Computed values

GGA-PBEsol gives Au1 Ba1 Sb1 Te3(010) surface [P2_1/m, monoclinic] (11.1-Å-thick slab) a CBM depth below vacuum of 3.64 eV.

r2SCAN meta-GGA gives beta-ZnMoO4(110) surface (7.2-Å-thick slab) a CBM depth below vacuum of 5.44 eV.

TASK gives a sheet of ZrSnSe4 [P21/m] (2 layers) a CBM depth below vacuum of 4.94 eV.

rev-vdW-DF2 gives Ge4 Sn1 Te5(010) surface [Cm, monoclinic] (8.4-Å-thick slab) a CBM depth below vacuum of 4.04 eV.